## Pb2SO4F2 [C2/c], Se on the F site (Se_F), 1 in every 8 substituted
WC results
calculated largest energy gap near the Fermi level: 2.910 eV
calculated electronic gap between occupied and empty levels: 0.260 eV

## BaGe2P2 [P42mc], Sr substituting for Ba (14-fold site), 1 in 8
SOGGA results
calculated largest energy gap near the Fermi level: 0.462 eV
calculated electronic gap between occupied and empty levels: 0.462 eV

## InGa4Al3P8 [P-4m2], neutral antisite In on the Al sublattice (In_Al) (site 2 of 2), supercell size: 32 atoms
GGA-PBEsol results
calculated largest energy gap near the Fermi level: 1.335 eV
calculated electronic gap between occupied and empty levels: 1.335 eV

## rock-salt gallium mononitride, Cd on the Ga site (Cd_Ga), 1 in every 27 substituted
HSE results
calculated largest energy gap near the Fermi level: 1.642 eV
calculated electronic gap between occupied and empty levels: 0.000 eV
experiment: undoped GaN (hexagonal, P63mc): band gap 3.4 eV